Ta3Pt (Pm-3n) | PET-MAD-S 1.6 (machine-learned potential) | shear modulus (Hill average) 36.21 GPa | Young's modulus (Hill average) 101.9 GPa | elastic constant C11 316.2 GPa | elastic constant C12 115.0 GPa | elastic constant C44 15.23 GPa | highest zone-centre vibration of the computed cell 254.7 cm⁻¹
Na3H2At (I4/mmm), +2% biaxial strain in (001), no Poisson relaxation | GGA-PBEsol | calculated smallest direct gap 3.323 eV
famatinite-type Cu3AsSe4, +1.6% axial strain along [001] at fixed cross-section | PET-OMAD-S (machine-learned potential) | energy relative to the unstrained cell 1.431 meV/atom | uniaxial stress, positive in tension 1.358 GPa
NbMo2Rh (Ama2) | HSE | volume 16 Å³/atom